Simulation summary

PET-OMat-S+D3(BJ) (machine-learned potential) predicts that hexagonal Al4SiC4 (+1% [1-100] uniaxial strain) has a lowest optical-branch frequency at the BZ center (negative for an imaginary mode) of 80.42 cm⁻¹. PET-OMat-S (machine-learned potential) gives Hg2Ge2Sb3As (space group C2) a lowest optical-branch frequency at the BZ center (negative for an imaginary mode) of 19.88 cm⁻¹. rVV10 predicts that Br2ICl (space group C2/m, #12) ((001)-plane biaxial strain: +1.5%) (remark: doubtful: it relaxed to a cell whose proportions differ from the given one's by over 8%) has a lowest optical-branch frequency at the BZ center (negative for an imaginary mode) of 26.95 cm⁻¹. PET-OMat-S+D3(BJ) (machine-learned potential) gives VNO2F6 (space group Cmmm, #65) (external pressure of 1 GPa) a lowest optical-branch frequency at the BZ center (negative for an imaginary mode) of 51.85 cm⁻¹. PBEsol gives Ca6SnO8 (space group Fm-3m) (at 1.5 GPa) a lowest optical-branch frequency at the BZ center (negative for an imaginary mode) of 127.9 cm⁻¹, an average lattice thermal conductivity at 300 K of 8.923 W/mK and a mean phonon thermal conductivity κ_ph at 300 K, excluding phonon-isotope scattering of 9.043 W/mK. HISS predicts that KAu2 (space group Imma, #74) has a lowest optical-branch frequency at the BZ center (negative for an imaginary mode) of 38.54 cm⁻¹. r2SCAN gives beta1-Ni3Si (shear strain of +6.75% between the [110] and [001] directions) a lowest optical-branch frequency at the BZ center (negative for an imaginary mode) of 192.2 cm⁻¹. HSE06 predicts that AgMgBi (space group F-43m) (at 3 GPa) has a lowest optical-branch frequency at the BZ center (negative for an imaginary mode) of 128.1 cm⁻¹. HSE06 gives TiIrRhIn (space group I-4m2, #119) ((001)-plane biaxial strain: +0.5%) a lowest optical-branch frequency at the BZ center (negative for an imaginary mode) of 138.9 cm⁻¹. GFN1-xTB (tight binding) gives 1T-PtS2 (space group P-3m1) (+1.5% biaxial strain in the (10-10) plane) a lowest optical-branch frequency at the BZ center (negative for an imaginary mode) of 184.7 cm⁻¹. PET-OMAD-S (machine-learned potential) predicts that Ba2MgCd3Ge4 (space group C222) has a lowest optical-branch frequency at the BZ center (negative for an imaginary mode) of 34.92 cm⁻¹. r2SCAN predicts that AgTlGeF6 (space group P312, #149) has a lowest optical-branch frequency at the BZ center (negative for an imaginary mode) of -25.33 cm⁻¹, a mean high-frequency relative permittivity of 2.354, a static refractive index n(0) averaged over directions of 1.534 and an optical anisotropy Δn (n_e − n_o) of -0.025. r2SCAN predicts that BaCdCu2P2 (space group P-3m1) has a lowest optical-branch frequency at the BZ center (negative for an imaginary mode) of 77.70 cm⁻¹. r2SCAN predicts that BaAu2Zn2 (space group I4/mmm, #139) has a lowest optical-branch frequency at the BZ center (negative for an imaginary mode) of 53.00 cm⁻¹. HSE06 predicts that K2CaH3F (space group Immm, #71) ((001)-plane biaxial strain: -1%) has a lowest optical-branch frequency at the BZ center (negative for an imaginary mode) of 64.11 cm⁻¹. PBEsol predicts that SnTe (space group Pnma, #62) has a lowest optical-branch frequency at the BZ center (negative for an imaginary mode) of 29.32 cm⁻¹.